DFT results

Crystal  System  Method  Remark  Result
a-Al₂O₃ with an OH site density of 7.2 sites/nm²  reaction O-H* + HfCl4 → O-HfCl3* + HCl at a full inhibitor layer of bis(dimethylamino)dimethylsilane (bound by SiMe2(NMe2)2 + H* → SiC4H12N* + C2H7N; 1.8 per nm²), 1.11 nm² cell  ωB97M-V//r²SCAN+rVV10  not checked against measurements; one patch of a glass that a learned potential made; the separated products may be too high; the slab has a lower form  reaction energy (from the separated reactants to the separated products) -0.50 eV
clean (110) facet of Mo  reaction Mo(CO)6 → Mo(CO)5* + CO* at a full inhibitor layer of hexanethiol (bound by HexSH → C6H13* + S* + ½ H2; 2.6 per nm²), 1.54 nm² cell  rev-vdW-DF2//r²SCAN+rVV10  not checked against measurements; other bonds change too; the inhibitors move aside, over an unknown barrier  reaction energy (from the separated reactants to the adsorbed products) -1.10 eV
methylated amorphous SiO₂ with 2.8 × 10¹⁴ Si-CH₃/cm² and 1.4 × 10¹⁴ OH/cm² (SiOCH model)  reaction O-H* + WCl5 → O-WCl4* + HCl, 1.45 nm² cell  optB88-vdW//r²SCAN+rVV10  not checked against measurements; one patch of a glass that a learned potential made; the slab may have a lower form  reaction energy (from the separated reactants to the adsorbed products) -0.73 eV; reaction energy (from the separated reactants to the separated products) -0.51 eV; desorption energy of the gaseous product 0.23 eV
reaction Ti(N(CH3)2)2* → Ti(CH3NCH2)(N(CH3)2)* + H* on Si-terminated C49-TiSi2(021) (axes a < c < b)  -  RPBE//rev-vdW-DF2  this method puts whole depositions too far uphill  reaction energy (each species adsorbed separately) 0.08 eV
NH₂/H-terminated Si(100)-(2×1) (one of each per dimer, all NH₂ on the same side of the dimer row)  reaction N-H* + SiMe3(NMe2) → N-SiMe3* + HNMe2 (SiMe3(NMe2) = (dimethylamino)trimethylsilane), 1.18 nm² cell  ωB97M-V//r²SCAN+rVV10  not checked against measurements  reaction energy (from the separated reactants to the adsorbed products) -0.84 eV; reaction energy (from the separated reactants to the separated products) -0.40 eV; desorption energy of the gaseous product 0.44 eV
cleavage of hydrogen from surface-bound RuH₂(PF₃)₂, with RuH(PF₃)₂ and H both staying adsorbed, on RuAl(100) terminated by aluminum  -  r²SCAN+rVV10//rev-vdW-DF2  this method puts whole depositions too far uphill  reaction energy (each species adsorbed separately) 0.91 eV
unpassivated Ru(0001) surface  reaction WF4* → WF3* + F* (further dissociation; following WF6 → WF5* + F* and then WF5* → WF4* + F*; the grafted W is bonded to three Ru of the surface), 1.01 nm² cell  rev-vdW-DF2//r²SCAN+rVV10  not checked against measurements  reaction energy 0.91 eV; reaction energy (to the product, at the best site found) 0.70 eV
a-HfO₂ with an OH site density of 6.7 sites/nm²  reaction O-H* + Hf(MeCp)2Me(OMe) → O-Hf(MeCp)2(OMe)* + CH4 (Hf(MeCp)2Me(OMe) = methoxo(methyl)bis(methylcyclopentadienyl)hafnium) at a full inhibitor layer of trimethoxy(propyl)silane (bound by Si(nPr)(OMe)3 + H* → SiC5H13O2* + CH4O; 2.5 per nm²), less one molecule per cell,, 1.19 nm² cell  ωB97M-V//r²SCAN+rVV10  not checked against measurements; one patch of a glass that a learned potential made  reaction energy (from the separated reactants to the adsorbed products) -1.45 eV; reaction energy (from the separated reactants to the separated products) -1.46 eV